Calculated properties

## MoCl4* + Al* → MoCl3* + AlCl* on Mo(111)
rev-vdW-DF2 results
remark: this method puts whole depositions too far uphill
reaction energy with each species adsorbed separately: -1.75 eV

## reaction Rh(cyclo[CCH2CH2CHCHCH2CH2CH])(acac)* → Rh(acac)* + cyclo[CCH2CH2CHCHCH2CH2CH]* on Rh(211), acac: acetylacetonate
optB88-vdW//rev-vdW-DF2 results
remark: this method puts whole depositions too far uphill
reaction energy with each species adsorbed separately: -0.36 eV

## Ge(110) with a single hydrogen atom chemisorbed on each first-layer germanium atom, etch step (*Ge)(*GeH)2GeH + HCl(g) → (*Ge)(*GeH)2GeCl + H2(g) (HCl replacing H), computational cell spanning 1.36 nm² in the surface plane
HSE06-D3(BJ)//r2SCAN+rVV10 results
remark: not checked against measurements; a state may be no true minimum
adsorbed product complex energy with respect to the isolated reactants: -0.72 eV
desorption energy of the gas-phase product: 0.04 eV

## the reaction cyclo[C(CH(CH3)2)CHCC(CH3)(O)CHCH]* + O* → cyclo[C(CH(CH2)(CH3))CHCC(CH3)(O)CHCH]* + OH* on Ru(10-15)
RPBE//rev-vdW-DF2 results
remark: not checked against measurements
reaction energy with each species adsorbed separately: 0.03 eV